[vdW-DF-C09] Ga5AlIn2As8 in #8 (remark: doubtful: it includes the strain energy of another functional's geometry): energy of mixing from InGa3As4 and InAl3As4 in the Amm2 structure = 1.034 meV/atom
[AM05] GaAl5In2As8 in #44 (remark: doubtful: it includes the strain energy of another functional's geometry): energy of mixing from InGa3As4 and InAl3As4 in the Amm2 structure = 1.093 meV/atom